Computed values

Task: estimate the PET-OMAD-S (machine-learned potential) result for Ca3LaY4C16 in I4mm.
Answer: bulk elastic modulus 93 GPa

Q: What does r²SCAN give for substitutional Al on the Ga site in W3Ga in Pm-3n (1 out of 8)?
A: The electronic density of states near the Fermi level (within about 0.4 eV) is 0.361 states/eV per atom.

Task: estimate the rev-vdW-DF2 result for a freestanding sheet of SnPS3 in R-3 (2 ML).
Answer: electron band mass 0.73 m0

Q: What does GGA-PBEsol give for CdHfN2 in P3m1?
A: The directional harmonic mean hole mass ⟨1/mh*⟩⁻¹ is 0.354 m0.

Task: estimate the GGA-PBEsol result for substitutional Pb on the Hg site in TaHg3 in Pm-3m (4.17% Pb doping).
Answer: electronic density of states near the Fermi level (within about 0.4 eV) 0.342 states/eV per atom

Q: What does HISS give for substitutional As on the P site in AgCuPS4 in I-4 (1 out of 5)?
A: The electronic density of states near the Fermi level (within about 0.4 eV) is 0.480 states/eV per atom.

Task: estimate the r²SCAN result for the (110) surface of Au2AgZn in P4/mmm (8.5 Å film).
Answer: work function Φ 4.57 eV

Q: What does r2SCAN+D3(BJ) give for substitutional Cl on the O site (site 4 of 4) in Ba2ZnSi2O7 in C2/c (1 out of 14)?
A: The total magnetization of the cell is 1 μ_B and the maximum local spin moment is 0.118 μ_B.

Q: What does AM05 give for Ag2PbTe3 in Cm?
A: The electronic density of states near the Fermi level (within about 0.4 eV) is 0.484 states/eV per atom.

Task: estimate the GGA-PBEsol result for the Rb2WF4Cl2 (010) surface in C2/m (t_film = 6.2 Å).
Answer: conduction band minimum below the vacuum level 2.31 eV

Q: What does rev-vdW-DF2 give for TaCuZn2 in P4mm?
A: The calculated electronic band gap is 0.00 eV.

Task: estimate the GGA-PBEsol result for a neutral Au-site vacancy (site 3 of 5) in Au12Ag3Ga in P4/mmm (32-atom simulation cell).
Answer: electronic density of states near the Fermi level (within about 0.4 eV) 0.317 states/eV per atom

Q: What does GGA-PBEsol give for PtBiAs in P2_13?
A: The E_f is -0.35 eV/atom.

Task: estimate the r²SCAN result for Sr2Pd2SiGe5 in Amm2.
Answer: electronic density of states near the Fermi level (within about 0.4 eV) 0.329 states/eV per atom and ΔE_mix vs. I4mm SrPdSi3 and I4mm SrPdGe3 2.300 meV/atom

Task: estimate the optB88-vdW result for a thin film exposing the (110) face of Zr2MnRh (around 11 Å in thickness).
Answer: work function Φ 3.74 eV

Task: estimate the r2SCAN-L result for substitutional Cr on the Nb site in L12 NbRu3 (1 out of 8) (remark: doubtful: it includes the strain energy of another functional's geometry).
Answer: ΔE_sub 1.18 eV

Q: What does vdW-DF-cx give for a thin film exposing the (001) face of LaBiO4 (film thickness ~10 Å, plane indexed on the ordered lattice)?
A: The conduction band minimum below the vacuum level is 5.25 eV.

Q: What does GGA-PBEsol give for Zr3S in I-4?
A: The bulk elastic modulus is 129 GPa.

Q: What does GGA-PBEsol give for substitutional Au on the vanadium site in orthorhombic CaVO3 in Pnma (1 out of 8)?
A: The ΔE_sub is 7.56 eV.

Task: estimate the GGA-PBEsol result for Mg3Pd2In in P4/mmm.
Answer: bulk elastic modulus 72 GPa

Q: What does AM05 give for a neutral O-site vacancy (site 1 of 4) in CdSnGe2O7 in Imma (pure-element reservoirs, 44-atom supercell) (remark: doubtful: it includes the strain energy of another functional's geometry)?
A: The E_f is 3.22 eV.

Task: estimate the SOGGA11 result for substitutional Sr on the W site in wolframite-type magnesium tungstate (1 out of 8).
Answer: calculated energy of the lowest unoccupied state relative to the highest occupied state 0.775 eV

Task: estimate the r2SCAN+D3(BJ)-ATM result for the (11-20) surface of In2Ga2N3As in R3m (3.5 Å film) (remark: doubtful: it includes the strain energy of another functional's geometry).
Answer: E_surf 0.81 J m⁻²

Q: What does GGA-PBEsol give for the (100) surface of NbPd8 in I4/mmm (16.5 Å film)?
A: The work function Φ is 4.85 eV.

Q: What does TM give for the Zr2CSi (100) surface in Pmn2_1 (t_film = 4.8 Å)?
A: The electronic density of states near the Fermi level (within about 0.2 eV) is 0.686 states/eV per atom.

Q: What does r²SCAN give for substitutional Zn on the Ge site in BaMg2AgGe in I4mm (1 out of 5)?
A: The ΔE_sub is 1.38 eV.

Q: What does LDA give for Ni4In2SnBi5 in P-42m (remark: doubtful: it includes the strain energy of another functional's geometry)?
A: The E_f is 0.10 eV/atom.

Q: What does vdW-DF3-opt1 give for the (11-20) surface of Mo3Ru2Ni in P-6m2 (8.2 Å film)?
A: The work function Φ is 4.36 eV.

Q: What does r²SCAN give for a neutral Al-on-Co antisite defect in Co2AgAl3 in P4/mmm (pure-element reservoirs, 24-atom supercell)?
A: The E_f is 1.31 eV.

Task: estimate the GGA-PBEsol result for substitutional Au on the Ni site in PdNiGe in P4/nmm (1 out of 8).
Answer: ΔE_sub 1.56 eV

Task: estimate the r²SCAN result for Pb substituting for Cr (site 2 of 2) in GeCr2VSe6 in R3 (1 in 8).
Answer: electronic density of states near the Fermi level (within about 0.4 eV) 0.396 states/eV per atom, spin polarisation in the vicinity of the Fermi level 35.54 %, total magnetization of the cell 27.6 μ_B and maximum local spin moment 3.133 μ_B

Q: What does HSE06 give for the Hf5N4 (100) surface in I4/m (t_film = 10.6 Å)?
A: The electronic density of states near the Fermi level (within about 0.2 eV) is 0.388 states/eV per atom.